DFT results

Crystal  Symmetry  System  Functional  Remark  Result
Al  Fm-3m  Si-F pair (Si on Al's site and F off-centre on a vacant Al site), 108-site supercell  r2SCAN  not checked against measurements; may include binding to the vacancy beside F; only an order of magnitude, with no vibrational entropy  log₁₀ K_eq for the pairing reaction X + Y ⇌ XY at 100 °C (dilute limit, concentrations normalized per host atom) 2.4; log₁₀ K_eq for the pairing reaction X + Y ⇌ XY at 400 °C (dilute limit, concentrations normalized per host atom) 1.8
ZnO(0001) (wurtzite, hydroxylated, 5.6 bridging OH/nm²)  -  surface Zn atom (bonded to 5 O; 1.1 Å below the surface's top heavy atom; one of 6 alike)  r2SCAN ΔSCF on r2SCAN+rVV10 geometries  the slab has an unscreened polarization field; its calibration, in a metal, may not carry over  Zn 2p3/2 BE (vs. E_vac, one-point calibration to experiment) 1024.53 eV
the reaction CH3O* → CH3* + O* on Al-terminated θ-CuAl2(001)  -  -  RPBE//rev-vdW-DF2  -  forward activation barrier from the adsorbed reactant 1.04 eV
hydrolytic Si–N scission mediated by aqueous H3PO4 in a Si(NHSiH3)2F-NHSiH3 cluster representing silicon nitride  -  plus 3 explicit H2O, etchant conc. 1 M, proceeding associatively  LC-ωPBE-D3(BJ)/SMD//B3LYP-D4  this method missed its lab check  Gibbs energy of the seventh transition state relative to the separated reactants (H transfer, 25 °C) 9.0 kJ/mol; Gibbs free energy change ΔG from the free reactants to the 7th intermediate (adduct) at 25 °C 9.1 kJ/mol; Gibbs energy of the eighth transition state relative to the separated reactants (Si-N breaks, 25 °C) 25.2 kJ/mol; G_rel of the product complex (25 °C, reference: infinitely separated reactants) -25.3 kJ/mol
Mg substituting for Al at the 180° domain wall on (10-10) in wurtzite AlN  -  zigzag IDB* under +4% biaxial strain normal to the polar axis, one defect in charge state -1 per 94 Å² of boundary  HSE06 on r2SCAN+rVV10 geometries  not checked against measurements; uncorrected for its images' field, which can attract the wall  binding energy of the defect to the domain wall, positive for attraction 0.136 eV; energy difference between the two domains (absolute value) 0.000 eV
amorphous In-Ga oxide (In:Ga = 3:1)  -  O atom (bonded to 3 In; 3.38 Å from the defect) at an O vacancy (charge +2; the missing O was bonded to 4 In; nearest metals In at 2.4 Å, In at 2.5 Å, In at 2.6 Å, In at 3.1 Å and In at 3.2 Å)  LAK on r2SCAN geometries  such values missed their lab check; a learned potential made the glass; includes a lasting rearrangement of the glass  ¹⁷O quadrupolar coupling constant C_Q 4.78 MHz
MgO (magnesium oxide)  Fm-3m  Mn-for-Mg substitution (Mn_Mg), lowest-energy configuration for each charge state  HSE06  not checked against measurements  relaxation volume in charge state +1 with the Fermi level at the valence band maximum 0.6 Å3; trace of the relaxation volume tensor for q = +1, E_F at the CBM 10.9 Å3
N2H4 adsorbed on bare NiSi(010), in the setting Pnma, whose b is the shortest axis  -  coverage 0.89 per nm², reacted: split into 2 × NH2 (on Si), 1 N-N bond opened  RPBE  not checked against measurements; the thin slab distorts; the surface is metastable, as it has a lower form; other products may be lower  reactive adsorption energy from the gas (negative if exothermic) -3.28 eV
vapor-phase elimination of atomic Cl from MoCl2I to give MoClI  -  -  B2GP-PLYP-D3(BJ)//ωB97X-D3(BJ)  not checked against measurements  BDE at 0 K 3.97 eV
amorphous 2:2:1 indium-gallium-zinc oxide  -  Ga atom (bonded to 5 O; 3.58 Å from the defect) at interstitial H (charge -1; as a hydroxyl; nearest metals Ga at 2.4 Å, In at 2.6 Å, In at 2.7 Å, In at 3.2 Å and In at 3.2 Å)  r2SCAN  such values missed their lab check; a learned potential made the glass; metals trap two of the electrons, and in HSE06 such forms are almost never as stable as charge +1; includes a lasting rearrangement of the glass  gallium-71 quadrupolar coupling C_Q 8.4 MHz; EFG asymmetry parameter η 0.75
bare Cu(100)  -  ordered monolayer of the carboxylic acid C12H24O2 (R-COOH → RCOO* + ½ H2, R = undecyl)  BEEF-vdW on rev-vdW-DF2 geometries  this kind of calculation missed its lab check  grafting density giving the lowest per-molecule energy (of 3.94, 4.51 and 5.26) 4.51 molecules/nm²
amorphous HfO2 with 6.7 OH per 100 Å² of surface  -  reaction [C6H6N]* + HfCp2Cl2 → Cl* + [C6H6N]Hf(C5H5)2Cl (HfCp2Cl2 = dichlorobis(cyclopentadienyl)hafnium) at a full inhibitor layer of aniline (bound by aniline + OH* → C6H6N* + H2O; 4.2 per nm²), slab cell with a surface area of 1.19 nm²  ωB97M-V//r2SCAN+rVV10  not checked against measurements; one patch of a glass that a learned potential made  ΔE_TS (vs. separated reactants) 0.98 eV; reaction barrier from the adsorbed state 1.85 eV; E(adsorbed products) − E(separated reactants) -0.67 eV; reaction energy including product desorption, relative to the separated reactants 0.60 eV